DFT results

## monoclinic SnS3 in P21/m, monoclinic
r²SCAN+rVV10 results
average volume per atom: 24.4 A^3/atom

## monoclinic La4B6O15 in C2/c, monoclinic
r²SCAN results
average volume per atom: 10.7 A^3/atom

## Cu2CdSiSe4 in I-42m
r²SCAN+rVV10 results
average volume per atom: 22.1 A^3/atom

## cubic CaPt3 in Pm-3m, cubic
r²SCAN results
average volume per atom: 16.8 A^3/atom

## orthorhombic PbTeSe3 in Pnma, orthorhombic
r²SCANh results
average volume per atom: 28.8 A^3/atom

## cubic NaSr15Co8Nb8O48 in F-43m, cubic
r²SCAN+U results
average volume per atom: 11.7 A^3/atom

## orthorhombic CaSc2Cu4Si4 in Immm, orthorhombic
r²SCAN results
average volume per atom: 15.6 A^3/atom

## rhombohedral CaHfN2 in R-3m, rhombohedral
HSE06 results
average volume per atom: 13.0 A^3/atom

## monoclinic Ag2MgGeS4 in Pc, monoclinic
r²SCAN+rVV10 results
average volume per atom: 22.1 A^3/atom

## orthorhombic PrMoN2 in Pnma, orthorhombic
r²SCAN results
average volume per atom: 13.5 A^3/atom

## L21 Fe2TaAl
r²SCAN results
average volume per atom: 12.6 A^3/atom

## cubic MgRu2Sb in Fm-3m, cubic
PBEsol results
average volume per atom: 15.1 A^3/atom